| Formula | Case | Theory | Average Cd–OH bond length [Å] | ⟨r(Cd–OH2)⟩ [Å] | Average number of H-bonds donated to outer-shell waters | Mean number of HOH···solute hydrogen bonds from the outer waters |
|---|---|---|---|---|---|---|
| aqueous [Cd(OH)(H2O)5]⁺ | octahedral, singlet | B3LYP-D4/C-PCM with 12 explicit outer waters | 2.224 | 2.386 | 10 | 5.5 |